Computed values

| Formula | Symmetry | Functional | Formation energy [eV/atom] | experiment |
|---|---|---|---|---|
| Y2MnO2I4 | P-4m2 | r²SCAN+rVV10 | -2.27 | - |
| SrCoSi2O6 | C2/c | DFT-PBEsol | -2.49 | - |
| LiMn₆Ga₂Ge₄ | P6/mmm | DFT-PBE | -0.13 | - |
| MnNi₆Al | Fm3̄m | DFT-r2SCAN | -0.30 | - |
| CaB2O4 | P21 | DFT-r2SCAN | -2.89 | CaB2O4 (Pbcn): formation enthalpy = -2031 kJ/mol (298 K) |
| schreibersite (Fe₂NiP) | - | DFT-PBE | -0.39 | - |
| Rb2TlAuS2 | C2/c | DFT-PBEsol | -0.69 | - |
| NiMnO3 | P-31c | r²SCAN+U | -1.62 | - |
| KVCl₃ | Pnma | r²SCAN+U | -1.89 | KVCl3 (phase not stated): formation enthalpy = -235.1 kcal/mol |
| AuIn₂ | C2/m | DFT-PBE | -0.18 | AuIn2 (Fm-3m): formation enthalpy = -18 kcal/mol (298.15 K) |
| LaNi₄Al | Cmmm | DFT-r2SCAN | -0.42 | LaNi4Al (P6/mmm): formation enthalpy = -246.8 kJ/mol (298 K) |
| Sn(BH₄)₂ | C2 | r²SCAN+rVV10 | 0.04 | - |